Simulation summary

Sr4Ta2O9 (P21/c) was studied in DFT (r2SCAN), where its electron effective mass for density of states calculations equals 1.1 mₑ, its N_c at 300 K equals 2.7e+19 cm⁻³, its energy offset of the second conduction band from the first equals 0.05 eV, its hole eff. mass equals 6.4 mₑ, its hole DOS effective mass equals 5.7 mₑ and its 300 K effective density of valence-band states N_V equals 3.4e+20 cm⁻³. Within r2SCAN+rVV10, Ga6SnTe10 (C2) is found to have an electron effective mass for density of states calculations of 1.2 mₑ, a N_c at 300 K of 3.4e+19 cm⁻³, an energy offset of the second conduction band from the first of 0.15 eV, a hole eff. mass of 1.2 mₑ, a hole DOS effective mass of 1.8 mₑ and a 300 K effective density of valence-band states N_V of 6e+19 cm⁻³.